interstitial oxygen near the interface between amorphous HfO2 and monolayer WSe2, 0.2 Å into the monolayer WSe2 from interface 1, bonded to 1 Hf + 1 Se at charge 0, bonded to 3 Hf at charge -2
functional: HISS
remark: one site in one model; one charge is only metastable; the defect moves or rebonds away from this site; its depth differs with its charge; the same calculation in HSE06 missed its lab check
defect level (-1/-2) above the valence band edge of monolayer WSe2: -1.26 eV

a Se vacancy with added F near the interface of amorphous Al2O3 on monolayer WSe2, 1.6 Å into the monolayer WSe2 from interface 1
functional: TASK
remark: one site in one model; one charge is only metastable; includes a wider rearrangement of the stack; the same calculation in HSE06 missed its lab check
defect level (0/-1) above the valence band edge of monolayer WSe2: -0.35 eV

V_N center near the BN (hexagonal)/WSe2 (monolayer) interface, 5.1 Å into the h-BN from interface 1, at a site bonded to 3 B
functional: HSE06+D3(BJ)
remark: one site in one model; includes a wider rearrangement of the stack; this method missed its lab check
defect level (+1/0) above the valence band edge of monolayer WSe2: 1.72 eV
ε(+1/0) below the CBM of monolayer WSe2: 0.03 eV
transition level above valence band of h-BN (+1/0): 3.23 eV
transition level below conduction band of h-BN (+1/0): 2.30 eV